First-principles data

At the r2SCAN with HSE06 band edges level, a Ge dopant on a Li site (GeLi) in LiNbO3-type lithium tantalate (under the most favourable growth conditions for the dopant, Δμ_Ge = 0 eV and Δμ_Li = -2.5 eV relative to the elemental phases) (remark: not checked against measurements) shows a formation energy E_f of the defect with charge +3 for a Fermi level at the top of the valence band of -9.61 eV, a formation energy E_f of the defect with charge +2 for a Fermi level at the top of the valence band of -5.02 eV, a formation energy E_f of the defect with charge +1 for a Fermi level at the top of the valence band of -1.67 eV and a defect formation energy with EF halfway between the VBM and CBM of -1.45 eV.
At the r2SCAN with HSE06 band edges level, a S dopant on an O site (SO) in bixbyite yttria (under the most favourable growth conditions for the dopant, Δμ_S = -4.68 eV and Δμ_O = -6.46 eV relative to the elemental phases) (remark: not checked against measurements) shows a formation energy E_f of the defect with charge +2 for a Fermi level at the top of the valence band of -1.20 eV, a formation energy E_f of the defect with charge 0 for a Fermi level at the top of the valence band of 2.14 eV and a defect formation energy with EF halfway between the VBM and CBM of 2.14 eV.